Computed values

crystal  symmetry  case  functional  total energy minus that of the P3m1 configuration in which 25% of pairs are unlike [meV per atom]
TaSiC2  P3m1  P3m1 ordered phase, 38% dissimilar pairs  PET-OMAD-S (machine-learned potential)  27.64